Calculations on rutile CoO2 with r2SCAN yield a ρ_calc of 5.91 g/cm³, an energy relative to the most stable decomposition products of -7 meV per atom, an E_coh of 4.59 eV/atom and a density of states at the Fermi level of 0.18 per eV per atom.

Calculations on CoB2O3F2 [Cmc21] with r2SCAN+U+rVV10 yield a maximum local magnetic moment of 2.58 μB, a magnetization of 0.00 T and an energy gain of the FM state over the most stable alternative spin configuration of -1 meV per magnetic atom.

With r2SCAN, we obtain for NiPdO2 [P63/mmc] a formation enthalpy of -0.90 eV/atom.

With PBE, we obtain for Gd3Zr2B10 [P6/mmm] a net magnetic moment μ of 0.00 μB per atom.

With r2SCAN, we obtain for Th2Fe15Al2 [R-3m] a formation enthalpy of -0.04 eV/atom.

With PBE, we obtain for Ti5Fe4Al7 [P4mm] a net magnetic moment μ of 0.03 μB per atom.

With r2SCAN+U, we obtain for Ga3MoO6 [P21/m] a net magnetic moment μ of 0.00 μB per atom.

Calculations on Rb3VO4 [I-43m] with HSE06 yield a calculated energy gap of 5.54 eV.